Calculated properties

## zirconium vanadium germanide ZrVGe in No. 129
DFT (PBE) results
formation energy per atom: -0.68 eV/atom

## CsAuI2 in Pa-3, no spin
DFT (PBE) results
formation energy per atom: -0.86 eV/atom